solid Ti(iPr-amd)2Cl2, molecular crystal, space group P21/c, 8 formula units per primitive cell, hypothetical packing copied from the Zr analogue; rev-vdW-DF2 (remark: this method missed its lab check on differences between like compounds; the crystal wasn't fully relaxed; this functional's sublimation energies depend on the pseudopotentials); ΔE_sub (static, no vibrations) 137.0 kJ/mol; latent heat of sublimation at 298 K, estimated by subtracting 2RT from the static energy 132.1 kJ/mol; negative of the intermolecular contribution to the lattice energy (−U_inter) 153.5 kJ/mol; negative of the intramolecular strain energy in the crystal -16.4 kJ/mol
(101) face of α-cristobalite (SiO2) bearing 4.9 single silanols (≡Si–OH) per square nanometre, reaction O-GaMe2* + MeNH2 → O-GaMe(NHMe)* + CH4 (co-reactant's ligand exchange; following O-H* + GaMe3 → O-GaMe2* + CH4; the grafted Ga is bonded to one O and one OH of the surface), lateral cell size 1.63 nm²; transition-state theory on HSE06-D3(BJ)//r2SCAN+rVV10 with a CCSD(T) cluster correction (remark: r2SCAN+rVV10 missed its lab check on barriers); log10(k/s⁻¹) from the adsorbed state at 100 °C -7.0; log10(k/s⁻¹) from the adsorbed state at 200 °C -3.0; log10(k/s⁻¹) from the adsorbed state at 300 °C -0.3; log10(k/s⁻¹) from the adsorbed state at 400 °C 1.5
amorphous InGaZnO4 with an amorphous SiO2 overlayer, Ga vacancy with added 2 H (charge -1; 2.4 Å into the amorphous InGaZnO4 from the interface; nearest its centre are H at 1.3 Å, H at 1.4 Å and O at 1.6 Å) in a stack; PBEsol on HSE06 geometries (remark: atoms' shifts narrowly missed their lab check; one small model of the interface; includes a wider rearrangement of the stack; atoms move off their sites); initial-state O 1s BE with the defect minus that without it, for one atom 4.4 Å from the defect center -0.03 eV
otherwise H-terminated Si(110), band of the rock of SiH3 bonded to Si (2 modes per cell) at the reacting site after the step Si2H6(g) → Si2H5* + H* (at two bonded surface atoms (bare Si and bare Ge)), A_cell = 1.3 nm²; r2SCAN+rVV10 (remark: the product may have lower forms); lowest harmonic normal-mode frequency within the band 505 cm⁻¹; harmonic frequency ω of the band's highest-frequency mode 518 cm⁻¹; harmonic frequency (E ⊥ surface) 505 cm⁻¹; harmonic frequency ω as probed by a surface-parallel IR field 511 cm⁻¹
thermal ALD of Co on Co(0001) from CoCl2, then Si2H6, doses: 10 Pa for 2 s then 100 Pa for 10 s, with 5 s purges; a mean-field microkinetic model on RPBE//rev-vdW-DF2 (worse than guessing on published processes) (remark: this model missed its lab check; growth may be false or begin too cold, as the functionals may put it too far downhill; some by-products' volatility is assumed); onset temperature of the ALD window in a scan from 50 to 400 °C 75 °C; maximum deposition temperature within the ALD window, scanned from 50 to 400 °C 400 °C
Cu (space group Fm-3m), cleavage through a sheet of interstitial He in the (100) plane, 3.92 He per nm² or 1 per 4 primitive cells of the plane, neutral cell, cut between atomic planes 1.79 Å apart; r2SCAN meta-GGA (remark: not checked against measurements); relaxed ΔW_sep per He atom (bulk-to-surface E_seg, negative if embrittling) -4.23 eV; relaxed (W_sep − W_sep,pure)/W_sep,pure -76.3 %; relaxed work of separation W_sep (both surfaces combined) 0.825 J/m2
Al(N(CH3)2)2Cp adsorbed on Al-terminated D023-ZrAl3(110); optB88-vdW//rev-vdW-DF2 (remark: the same calculation in rev-vdW-DF2 missed its lab check); formation energy referenced to the free CpAl(N(CH3)2)2 molecule -3.08 eV; formation energy referenced to solid Al and gas-phase CH4, NH3 and H2 5.84 eV
monoclinic zirconium(IV) oxide (space group P21/c), zirconium-site gallium paired with oxygen-site nitrogen, charge +1, spin 1/2, on the O site with 3 Zr at a mean 2.09 Å, about C1 symmetry, nucleus: Ga with 4 O at 1.85 to 2.17 Å and 1 N at 1.93 Å, part of the defect, 1.93 Å from the atom with the most spin; r2SCAN on HSE06 geometries (remark: this charge is never the stable one; the isotropic part lacks core polarization; in a test radical the isotropic part was over 25% off the all-electron value); A_iso(⁶⁹Ga) -124 MHz; dipolar hyperfine coupling T(⁶⁹Ga) (A∥ = A_iso + 2T) 2.41 MHz